{"compound": "rutile titania", "system": "nearest-neighbor Ga_Ti–H_i pair, charge 0, atom: Ga with 6 O at 1.94 to 2.03 Å, part of the defect", "method": "r2SCAN ΔSCF", "remark": "such values missed their lab check, which had only other elements", "Ga 2p core-level binding energy shift relative to substitutional Ga on the Ti site in charge state -1 [eV]": 0.08, "initial-state component of the Ga 2p XPS chemical shift, referenced to gallium substituting for titanium in the -1 charge state [eV]": 0.05, "final-state contribution to the Ga 2p core-level shift relative to Ga on the Ti site in charge state -1 [eV]": 0.03}
{"compound": "the reaction MoO2Br2* → MoO2Br* + Br* on Si-terminated Mo3Si(110) precovered with 17.7 Mo per nm²", "system": "1.35 nm² cell", "method": "optB88-vdW//rev-vdW-DF2", "remark": "the same calculation in rev-vdW-DF2 missed its lab check on clean surfaces' barriers; the clean surface's value is doubtful", "difference in gas-referenced transition-state energy between the covered and clean surfaces (covered − clean) [eV]": -4.58}
{"compound": "Au at the Σ3 (112)[1-10] symmetric tilt grain boundary in fcc Cu", "system": "one solute atom per 0.63 nm²", "method": "RPBE", "remark": "only its sign in r2SCAN was checked against measurements", "Rice-Wang strengthening energy per solute atom (positive = strengthening, negative = embrittling), solute in its most stable site on either fracture surface [eV]": -0.39}
{"compound": "C (carbon)", "space_group": "Fd-3m", "system": "nearest-neighbor S_C–H_i pair, charge +1, C3v symmetry, local vibrational mode: the highest of 2, mainly a stretch of S-H", "method": "RPBE at r2SCAN's lattice", "mode frequency (harmonic) [cm-1]": 3075}
{"compound": "reconstructed, unterminated β-Si3N4(0001) slab", "system": "recoil ejection of Si from the surface, PKA: Si, 3 Si-N bonds to the surface, depth 0.66 Å below the highest atom, recoil energy 19.74 eV at polar angle 25° from the outward normal, random unblocked azimuth, 1.50 nm² cell, 0 K, single MD trajectory", "method": "r2SCAN molecular dynamics", "polar ejection angle θ of SiN at the moment of escape [°]": 58, "E∥ of SiN as it clears the surface [eV]": 2.51, "internal kinetic energy of SiN at the moment of escape [eV]": 1.63, "slab kinetic energy at the moment of SiN escape [eV]": 1.80, "maximum atomic displacement in the slab as the SiN clears the surface [angstrom]": 0.72}
{"compound": "AlAs (aluminium arsenide)", "system": "point defect Cr_Al, spin-polarized, total moment 2 μB at charge state +1 and 3 μB at charge state 0", "method": "DD-r2SCAN + one-dimensional multiphonon theory with HSE06 coupling", "remark": "may be a broken-symmetry spin state; from an extrapolated curve; such values missed their lab check badly, and real capture can be far faster", "direct non-radiative multiphonon capture cross-section for holes at 300 K, defect initially in charge state 0 [cm²]": 5.9e-16}
{"compound": "clean AlN(11-20)", "system": "neutral Ca atom on Al's site, 1.07 nm² cell", "method": "HSE06-D3(BJ)//r2SCAN+rVV10", "remark": "includes a rearrangement of the surface; its k-points omit Γ, so the gap may be too wide", "calculated slab gap with surface states, Ca in the topmost atomic layer [eV]": 1.65, "highest occupied state of the slab with Ca in the topmost atomic layer, with respect to vacuum [eV]": -5.25, "vacuum-aligned LUMO of the slab with calcium in the top atomic layer [eV]": -3.60, "calculated HOMO–LUMO gap of the slab, surface states included, Ca in the second layer [eV]": 2.08, "slab HOMO w.r.t. the vacuum level, Ca in the second atomic plane [eV]": -6.31, "lowest empty level of the slab with Ca in the second atomic layer, with respect to the vacuum level [eV]": -4.23}
{"compound": "Ni3Si (trinickel silicide)", "space_group": "Pm-3m", "system": "Nb interstitial migration", "method": "optB86b-vdW on r2SCAN geometries", "remark": "not checked against measurements; a lower, disordered structure isn't counted", "3D migration barrier [eV]": 1.81, "formation energy of the highest transition state for Nb migration, referenced to bulk Nb [eV]": 5.60}